Simulation summary

| crystal | symmetry | case | functional | remark | result |
|---|---|---|---|---|---|
| ZrNb2C2 | R-3m | - | DFT-PBEsol | - | electronic DOS in a window of about ±0.2 eV centered on the Fermi energy 0.292 states/eV per atom; GH 129.2 GPa; E_VRH 326.8 GPa; single-crystal elastic constant C11 429.7 GPa; single-crystal elastic constant C12 120.7 GPa; single-crystal elastic constant C13 135.6 GPa |
| tetragonal ZrZnAl2 | P4/mmm | - | r2SCAN+SOC | - | electronic DOS in a window of about ±0.2 eV centered on the Fermi energy 0.231 states/eV per atom; average electron speed at the Fermi level 8.801 10⁵ m/s |
| rhombohedral Ga4AlAsBi4 | R3m | lattice parameters set to Ga4AlAsSb4 values | DFT-HSE06 | - | electronic DOS in a window of about ±0.2 eV centered on the Fermi energy 0.032 states/eV per atom |
| tetragonal Cd4SnS5 | I4/mmm | - | revTPSS | - | electronic DOS in a window of about ±0.2 eV centered on the Fermi energy 0.109 states/eV per atom |
| Co2ZrGe2 | I4/mmm | - | DFT-r2SCAN | - | electronic DOS in a window of about ±0.2 eV centered on the Fermi energy 0.527 states/eV per atom |
| rhombohedral CSi7 | R3 | - | GFN1-xTB (tight binding) | - | electronic DOS in a window of about ±0.2 eV centered on the Fermi energy 0.150 states/eV per atom |
| orthorhombic Al2Ir | Pmmm | lattice parameters set to Al2Cu values | DFT (LDA) | doubtful | electronic DOS in a window of about ±0.2 eV centered on the Fermi energy 0.348 states/eV per atom |
| orthorhombic Mo5Pt | Cmmm | - | DFT-r2SCAN | - | electronic DOS in a window of about ±0.2 eV centered on the Fermi energy 0.968 states/eV per atom; GH 79.40 GPa; E_VRH 217.1 GPa; Poisson's ratio (Hill) 0.367; polycrystalline longitudinal sound velocity 5.620 km s⁻¹; speed of sound (shear waves, polycrystal) 2.574 km s⁻¹ |
| orthorhombic TiMo3CN | Imm2 | - | DFT-HSE06 | - | electronic DOS in a window of about ±0.2 eV centered on the Fermi energy 0.380 states/eV per atom |
| hexagonal Ti4GaB2S | P-6m2 | - | DFT-PBEsol | - | electronic DOS in a window of about ±0.2 eV centered on the Fermi energy 0.532 states/eV per atom; GH 89.19 GPa; E_VRH 220.2 GPa; single-crystal elastic constant C11 248.5 GPa; single-crystal elastic constant C12 91.32 GPa; single-crystal elastic constant C13 83.83 GPa |
| CaYPd4Ga2 | P-6m2 | - | DFT-HSE06 | - | electronic DOS in a window of about ±0.2 eV centered on the Fermi energy 0.431 states/eV per atom |
| TaNi6Cd | P4/mmm | on the lattice of TaNi6In | BEEF-vdW | - | electronic DOS in a window of about ±0.2 eV centered on the Fermi energy 0.915 states/eV per atom |
| orthorhombic RhAl3 | Cmcm | - | rMS-RPBEl | - | electronic DOS in a window of about ±0.2 eV centered on the Fermi energy 0.361 states/eV per atom |
| cubic MgY3O | Pm-3m | lattice parameters set to MgLa3O values | DFT-r2SCAN | - | electronic DOS in a window of about ±0.2 eV centered on the Fermi energy 0.597 states/eV per atom |
| orthorhombic Ta2TiW5 | Pmm2 | - | r2SCAN+SOC | - | electronic DOS in a window of about ±0.2 eV centered on the Fermi energy 0.859 states/eV per atom |
| tetragonal Hf2ZrCuN | P4/mmm | - | DFT-HSE06 | - | electronic DOS in a window of about ±0.2 eV centered on the Fermi energy 0.319 states/eV per atom |